Calculated properties

| formula | case | method | remark | result |
|---|---|---|---|---|
| H<sub>2</sub>SO<sub>4</sub>-assisted Si(NHSiH<sub>3</sub>)<sub>2</sub>F-NHSiH<sub>3</sub> + H2O reaction (aqueous Si–N cleavage, silicon nitride cluster model) | 3 additional explicit water molecules, 1 M preassociated etchant, alternative associative pathway, not the lowest path found | LC-ωPBE-D3(BJ)/SMD//B3LYP-D4 | this method missed its lab check; rough, as a constrained structure stands in for a saddle; ωB97M-V's Si-N barriers are far below those from measured etch rates | Δ‡G at 25 °C (greatest increase from the reactants or any preceding local minimum) 74.3 kJ mol⁻¹ |
| wet-etch step in which aqueous NH<sub>2</sub>O⁻ breaks the Si-O bond of the SiO<sub>2</sub> cluster model SiF<sub>3</sub>-OSi(OH)<sub>3</sub> | 3 additional explicit water molecules, 1 M etchant, associative mechanism | PBE0-D3(BJ)/SMD//B3LYP-D4 | this method missed its lab check | activation free energy at 25 °C (largest rise from the reactants or any earlier minimum, on or off the pathway) 59.7 kJ mol⁻¹; log10 k (Eyring, per bond, k in s⁻¹, 25 °C, 1 M etchant) 2.3 |
| H<sub>3</sub>PO<sub>4</sub>-assisted aqueous Si–N bond hydrolysis at Si(OH)<sub>2</sub>-NH in the cyclic silicon nitride cluster model Si(OH)<sub>2</sub>NH(SiH<sub>2</sub>NH)<sub>2</sub> | explicit solvation by 3 further H2O, 1 mol/L etchant, second pathway other than the lowest identified, proceeding associatively | r2SCAN-D4/SMD//B3LYP-D4 | this method missed its lab check; ωB97M-V's Si-N barriers are far below those from measured etch rates | Δ‡G at 25 °C (greatest increase from the reactants or any preceding local minimum) 40.7 kJ mol⁻¹ |
| hydrolysis of the Si-Si bond in Si(OH)<sub>3</sub>-SiH<sub>3</sub> (a cluster model of silicon) in aqueous solution | model with 3 extra explicit waters, reacting associatively in pure water | ωB97M-V/SMD//B3LYP-D4 | this method missed its lab check | Δ‡G at 25 °C (greatest increase from the reactants or any preceding local minimum) 97.6 kJ mol⁻¹; decadic logarithm of the Eyring–Polanyi rate per bond in s⁻¹ at 25 °C in neat water -4.3 |
| H<sub>2</sub>PO<sub>4</sub>⁻-assisted hydrolysis of the Si–N bond in SiF<sub>3</sub>-N(SiH<sub>3</sub>)<sub>2</sub> (a silicon nitride cluster model) in aqueous solution | 1 M etchant, 3 more waters treated explicitly, associative channel, distinct from the lowest-lying path found | ωB97M-V/SMD//B3LYP-D4 | this method missed its lab check; ωB97M-V's Si-N barriers are far below those from measured etch rates | Δ‡G at 25 °C (greatest increase from the reactants or any preceding local minimum) 57.4 kJ mol⁻¹ |
| the aqueous cleavage of the Si-Ge bond of SiH2(GeH3)-GeH3 (a cluster model of SiGe) by HF2⁻ with NH4⁺ | 3 further explicit waters, etchant at 1 mol/L, its parts already together, an alternative to the lowest path found, associative path | PBE0-D3(BJ)/SMD//B3LYP-D4 | this method missed its lab check; ωB97M-V's barriers for Ge and SiGe are far above those from measured etch rates | Δ‡G at 25 °C (greatest increase from the reactants or any preceding local minimum) 98.8 kJ mol⁻¹ |
| the aqueous cleavage of the B-O bond of B(OH)2-OB(OH)2 (a cluster model of B2O3) by H3PO4 | 3 further explicit waters, etchant at 1 mol/L, associative path | r2SCAN-D4/SMD//B3LYP-D4 | this method missed its lab check | Δ‡G at 25 °C (greatest increase from the reactants or any preceding local minimum) 39.4 kJ mol⁻¹; log10 k (Eyring, per bond, k in s⁻¹, 25 °C, 1 M etchant) 5.9 |
| the aqueous cleavage of the Si-N bond of Si(NH2)2F-NHSiH3 (a cluster model of silicon nitride) by water (helped by H2PO4⁻) | 3 further explicit waters, etchant at 1 mol/L, an alternative to the lowest path found, associative path | PBE0-D3(BJ)/SMD//B3LYP-D4 | this method missed its lab check; ωB97M-V's Si-N barriers are far below those from measured etch rates | Δ‡G at 25 °C (greatest increase from the reactants or any preceding local minimum) 42.0 kJ mol⁻¹ |